First-principles data

Q: What does r2SCAN with HSE06 band edges give for CoAl on GaAs(001) (remark: this method failed a lab check: a barrier's change between two contacts on one III–V crystal; this method failed a lab check: a barrier's change between two nitrides or other such compounds on Si or Ge)?
A: The Schottky barrier height for electrons is 0.625 eV and the Schottky barrier height for holes is 0.601 eV.
In experiments on CoAl on GaAs, the Schottky barrier for electrons is 0.76 eV (n-type).

Task: estimate the r2SCAN+rVV10 with HSE06 band edges result for PbO(100) contacted by PrHg(111) (remark: this method failed a lab check: a barrier's change between two metals on one substrate; 4f levels left out).
Answer: Schottky barrier height for electrons 0.0426 eV and Schottky barrier height for holes 2.86 eV

Task: estimate the r2SCAN+rVV10 with HSE06 band edges result for Cmcm CaAg(010) on R-3c AlF3(01-12), fit 2 (remark: this method failed a lab check: a barrier's change between two metals on one substrate).
Answer: Schottky barrier height for electrons 1.82 eV and Schottky barrier height for holes 8.93 eV

Task: estimate the r2SCAN+rVV10 with HSE06 band edges result for HgCdTe₂(001) [zincblende (100)] contacted by V(100) (remark: this method failed a lab check: a barrier's change between two metals on one substrate).
Answer: Schottky barrier height for electrons -0.114 eV and Schottky barrier height for holes 0.547 eV

Task: estimate the r2SCAN+rVV10 with HSE06 band edges result for Pnma NiSi(001) on C2/c CaAl4O7(110) (remark: this method failed a lab check: a barrier's change between two metals on one substrate).
Answer: Schottky barrier height for electrons 1.54 eV and Schottky barrier height for holes 4.34 eV

Q: What does r2SCAN+rVV10 with HSE06 band edges give for WSe₂(0001) contacted by Ti₃InN(111) (remark: this method failed a lab check: a barrier's change between two metals on one substrate)?
A: The Schottky barrier height for electrons is 0.500 eV and the Schottky barrier height for holes is 0.915 eV.

Q: What does r2SCAN+rVV10 with HSE06 band edges give for P-6m2 TaN(11-20) on I-42d SiO2(101) (remark: this method failed a lab check: a barrier's change between two metals on one substrate)?
A: The Schottky barrier height for electrons is 3.17 eV and the Schottky barrier height for holes is 4.66 eV.

Q: What does r2SCAN+rVV10 with HSE06 band edges give for the Cu₃Au(111)–monolayer PtTe₂ interface (remark: this method failed a lab check: a barrier's change between two contacts, against spectra)?
A: The Schottky barrier height for electrons is 0.776 eV and the Schottky barrier height for holes is -0.125 eV.

Task: estimate the r2SCAN+rVV10 with HSE06 band edges result for RbLaO₂(101̄4) contacted by La₂BiO₂(101) (remark: this method failed a lab check: a barrier's change between two metals on one substrate).
Answer: Schottky barrier height for electrons 1.98 eV and Schottky barrier height for holes 2.76 eV

Task: estimate the r2SCAN+rVV10 with HSE06 band edges result for Ga₂Se₃(010) contacted by IrO₂(100), coincidence cell 2 (remark: this method failed a lab check: a barrier's change between two metals on one substrate).
Answer: Schottky barrier height for electrons 1.38 eV and Schottky barrier height for holes 0.681 eV

Q: What does r2SCAN+rVV10 with HSE06 band edges give for BiNbO₄(010) contacted by Au(111) (remark: this method failed a lab check: a barrier's change between two metals on one substrate)?
A: The Schottky barrier height for electrons is 2.51 eV and the Schottky barrier height for holes is 1.64 eV.

Task: estimate the r2SCAN+rVV10 with HSE06 band edges result for BiFeO₃(112̄0) contacted by TiAl₃(001) (remark: this method failed a lab check: a barrier's change between two metals on one substrate).
Answer: Schottky barrier height for electrons 0.861 eV and Schottky barrier height for holes 2.52 eV

Q: What does r2SCAN with HSE06 band edges give for the Pb/SiGe(110) interface?
A: The Schottky barrier height for electrons is 0.853 eV and the Schottky barrier height for holes is 0.181 eV.

Task: estimate the r2SCAN+rVV10 with HSE06 band edges result for HoNiSb(110) contacted by Ag(111), coincidence cell 2 (remark: this method failed a lab check: a barrier's change between two metals on one substrate; 4f levels left out).
Answer: Schottky barrier height for electrons 0.207 eV and Schottky barrier height for holes 0.207 eV

Task: estimate the r2SCAN+rVV10 with HSE06 band edges result for the Cu(111)–monolayer PdSe₂ interface (remark: the sheet didn't stay whole; this method failed a lab check: a barrier's change between two contacts, against spectra).
Answer: Schottky barrier height for electrons 0.907 eV and Schottky barrier height for holes 1.34 eV

Q: What does r2SCAN+rVV10 with HSE06 band edges give for Pnma SrRuO3(010) on C2/c Ba2ZnO3(001) (remark: this method failed a lab check: a barrier's change between two metals on one substrate)?
A: The Schottky barrier height for electrons is 1.57 eV and the Schottky barrier height for holes is 2.90 eV.